First-principles data

With AM05, we obtain for the (11-20) surface of NiPtO3 [R-3] (10.3 Å film) (remark: not the ground state) a net magnetic moment μ of 0.30 μB per atom.
Calculations on neutral antisite Sb on the Ga sublattice (site 5 of 5) in Ga₅Al₃As₂Sb₆ [#6] (32-atom simulation cell, with respect to the elemental phases) with optB88-vdW (remark: doubtful: it includes the strain energy of another functional's geometry) yield a formation energy E_f of 1.55 eV.
With HSE06, we obtain for Ga substituting for Ge (site 3 of 5) in Sn6Ge5Si5 [P3m1] (1 in 15) a computed ε(lowest unoccupied) − ε(highest occupied) of 0.000 eV.
Calculations on neutral interstitial La in La₂Rh₂Au [#127] (supercell of 30 atoms) with MS-PBEl yield a density of states within about 0.4 eV of the Fermi energy of 0.593 states/eV per atom.
With optB88-vdW, we obtain for CaY₂Te₃ [#164] a computed energy band gap of 0.00 eV.
Calculations on a (010)-oriented Ag₂SiTe₃ surface [#9] (13.3 Å thick film) with MS0 yield an ionisation energy of 5.35 eV.
With r²SCAN, we obtain for PbSb2O6-type CaSb2O6 [P-31m] a direction-averaged hole mass mh (harmonic mean) of 3.309 m0.
With r²SCAN+D3(BJ), we obtain for a sheet of AgBrCl [P21/m] (1 layer) an energy of cleavage of 0.29 J/m^2.
With HSE06, we obtain for B-site Ga in Rb₃BAs₂ [#15] (25% Ga doping) a unit-cell edge length a of 10.48 angstrom, a b of 9.599 angstrom, a unit-cell edge length c of 9.383 angstrom, a mean distance between the dopant and its 2 nearest neighbours of 2.234 angstrom and a per-atom volume change ΔV/V0 of 5.027 %.
Calculations on a (100)-oriented K₂CdGeSe₄ surface [#121] (4.0 Å thick film) with HISS yield a computed minimum vertical band gap of 3.552 eV.
With r²SCAN, we obtain for Sc₂Cu₃AgAl₆ [#187] a mass density of 4.713 g/cc, a mean NN distance of 2.587 angstrom, a unit-cell edge length a of 5.244 angstrom, a unit-cell edge length c of 8.143 angstrom, a mean interatomic distance between copper and its 6 nearest neighbouring atoms of 2.516 angstrom and a mean interatomic distance between silver and its 6 nearest neighbouring atoms of 2.600 angstrom.
Calculations on vanadium digermanide [#139] with r²SCAN yield a density of states within about 0.2 eV of the Fermi energy of 0.410 states/eV per atom and an average electron speed at the Fermi level of 5.157 10⁵ m/s.
With PBEsol+DMFT, we obtain for the (010) surface of CoFe2Se4 [C2/m] (6.9 Å film) a computed energy band gap of 0.00 eV.
With PBEsol, we obtain for Pb₅SnSeS₅ [#6] an E_mix (ref. Pb₅SnS₆ and Pb₅SnSe₆, both P2/m) of 2.228 meV/atom.
Experimentally, Bi2Te3 (R-3m) has a formation enthalpy of -78.2 kJ/mol. Calculations on bismuth telluride [#62] with MACE-MPA-0+D3(BJ) (machine-learned potential) yield a formation energy from the elements of -0.19 eV per atom.
With HSE06, we obtain for a (010)-oriented dicopper tin trisulfide surface [#44] (11.4 Å thick film) (remark: doubtful: it includes the strain energy of another functional's geometry) a surface energy per unit area of 0.25 J/m^2.
With PBEsol, we obtain for TiSnO₄ [#109] a volume of 11.3 A^3/atom.
With optPBE-vdW, we obtain for a (11-20)-oriented FeCo₃Ni₃ surface [#160] (4.9 Å thick film) a net magnetic moment μ of 1.42 μB per atom.
As measured, bulk RuO2 (rutile, P42/mnm) has a band gap of 0 eV (metallic, no gap). With HSE06, we obtain for a (110)-oriented rutile-type ruthenium dioxide surface (6.3 Å thick film) a computed energy band gap of 0.00 eV.
With PBEsol, we obtain for a (001)-oriented IrNi surface [#141] (9.3 Å thick film) a density of states within about 0.2 eV of the Fermi energy of 1.555 states/eV per atom.
With HSE06, we obtain for a (100)-oriented BaCuSi surface [#129] (10.4 Å thick film) a computed energy band gap of 0.00 eV.
With r²SCAN+D4, we obtain for In₆GaSb₇ [#12] a density of states within about 0.4 eV of the Fermi energy of 0.550 states/eV per atom.
Calculations on neutral antisite Sb on the Ga sublattice in GaAl₃Sb₄ [#121] (32-atom simulation cell, with respect to the elemental phases) with HSE06 (remark: doubtful: it includes the strain energy of another functional's geometry) yield a formation energy E_f of 2.12 eV.
With r²SCAN, we obtain for Sn substituting for Al in Sm3AlC [Pm-3m] (1 in 8) a density of states within about 0.4 eV of the Fermi energy of 1.917 states/eV per atom, a spin polarisation in the vicinity of the Fermi level of 52.79 %, a net magnetic moment of the simulation cell (spin only) of 133.2 μ_B and a max. atomic spin moment ms of 5.317 μ_B.